First-principles data

We ran DFT (r2SCAN) on La_Hf at the (-111) twin boundary in monoclinic HfO2 (charge state -1, one solute atom per 1.32 nm²) (remark: not checked against measurements; no finite-size charge correction; the two grains differ in potential) and found that its segregation energy from a substitutional site in bulk HfO2 (negative if bound) (most stable site) is -1.26 eV.